DFT-PBE gives PbSiGe2 (P-4m2) (P-4m2 order) an average DOS within approximately ±0.4 eV of the Fermi level of 0.118 states/eV per atom.
DFT-HSE06 predicts that SrAg2ZrS4 (Cmm2) has a calculated minimum direct band gap of 1.972 eV.
GLLB-SC gives barium metatitanate (BaTiO₃) (#221) (on the lattice of BaZrO3) (remark: doubtful) an electron effective mass m* of 0.96 m0. Measurements on unstrained BaTiO3 (phase not stated) find an electron mass of 10 m_e (smallest effective mass, slightly oxygen-deficient).
MACE-MPA-0+D3(BJ) (machine-learned potential) gives Bi₄S₃Te₃ (#160) an average volume per atom of 29.6 A^3/atom.